Simulation summary

According to PBE, GaAl2N3 (Cm) has a hole eff. mass (directional harmonic avg.) of 0.656 mₑ.
According to rev-vdW-DF2, ordered GeS0.5Se0.5 (Pmn2_1) (biaxially strained by +2.4% in the (010) plane) (remark: doubtful) has a hole eff. mass (directional harmonic avg.) of 1.333 mₑ.
At the r2SCAN level, ScInN2 (Pmn21) (+2.4% uniaxial strain along [001], other dimensions held) (remark: doubtful) shows a hole eff. mass (directional harmonic avg.) of 1.038 mₑ.
At the rSCAN level, Zr2Pb4Sb2O13 (Imm2) (-1.2% axial strain in the [100] direction) (remark: doubtful) shows a hole eff. mass (directional harmonic avg.) of 0.961 mₑ.
At the PBEsol level, CaZrO3 (P4mm) (remark: doubtful) shows a hole eff. mass (directional harmonic avg.) of 1.596 mₑ.
At the r2SCAN level, SnTiBa2O6 (Amm2) (remark: doubtful) shows a hole eff. mass (directional harmonic avg.) of 1.168 mₑ.
According to r2SCAN, cubic perovskite TiSrO3 (remark: doubtful) has a hole eff. mass (directional harmonic avg.) of 1.151 mₑ.
According to LDA, ordered Al0.5In0.5GaS3 (R3) (+3% axial strain in the [11-20] direction) has a hole eff. mass (directional harmonic avg.) of 0.582 mₑ, an energy relative to the unstrained structure of 5.515 meV per atom and a uniaxial tensile stress (negative in compression) of 3.280 GPa.
At the PBEsol level, Zn3Mg4O7 (R-3m) shows a hole eff. mass (directional harmonic avg.) of 1.232 mₑ.
At the RPBE level, TiAl2BaO6 (R32) shows a hole eff. mass (directional harmonic avg.) of 1.018 mₑ.
According to PBE, ordered Hf0.75Zr0.25S2 (Pmm2) has a hole eff. mass (directional harmonic avg.) of 0.369 mₑ.
According to TPSS, CuScSiO4 (I212121) (at 3 GPa) has a hole eff. mass (directional harmonic avg.) of 3.173 mₑ.
At the r2SCAN+rVV10 level, ordered TiSi0.5Ge0.5N2O (P1) (biaxially strained by +0.5% in the (001) plane) (remark: doubtful) shows a hole eff. mass (directional harmonic avg.) of 1.788 mₑ.
At the LAK level, TiSnPb2O6 (Pmm2) (remark: doubtful) shows a hole eff. mass (directional harmonic avg.) of 0.726 mₑ.
According to PBE, Ga2CS (P3m1) has a hole eff. mass (directional harmonic avg.) of 0.320 mₑ.
According to PBEsol, ordered Zn2Ge0.5Si0.5O4 (P3m1) has a hole eff. mass (directional harmonic avg.) of 1.323 mₑ.
At the PBEsol level, Pb3Ti2SnO9 (Cm) (+3% shear strain between [001] and [010]) shows a hole eff. mass (directional harmonic avg.) of 0.569 mₑ, an energy relative to the unstrained structure of 2.113 meV per atom and a shearing stress (τ) of 2.112 GPa.
At the GFN1-xTB (tight binding) level, SnSi5C6 (R3) (+1.6% (0001) biaxial strain, out-of-plane dimension fixed) shows a hole eff. mass (directional harmonic avg.) of 0.925 mₑ, an energy relative to the unstrained structure of 8.745 meV per atom and an average in-plane stress (σ_xx + σ_yy)/2 (tensile > 0) of 7.301 GPa.
According to PBEsol, Ag4FCl3 (P4/mmm) (+1% biaxial strain in the (110) plane, other dimensions held) has a hole eff. mass (directional harmonic avg.) of 0.677 mₑ, an energy relative to the unstrained structure of 1.120 meV per atom and an average in-plane stress (σ_xx + σ_yy)/2 (tensile > 0) of 1.157 GPa.
According to PBEsol, MgGeO3 (C2/m) (remark: doubtful) has a hole eff. mass (directional harmonic avg.) of 7.672 mₑ.
At the PBE level, α-Si3N4 (shear strain of +1.5% between the [1-100] and [0001] directions) (remark: doubtful) shows a hole eff. mass (directional harmonic avg.) of 1.422 mₑ.
At the RPBE level, B2NP (P-4m2) shows a hole eff. mass (directional harmonic avg.) of 0.295 mₑ.
According to GLLB-SC, Zn3SeTe2 (P6_3mc) has a hole eff. mass (directional harmonic avg.) of 0.239 mₑ.
According to LDA, ordered YScAl0.5In0.5N3 (P2/m) (remark: doubtful) has a hole eff. mass (directional harmonic avg.) of 0.648 mₑ.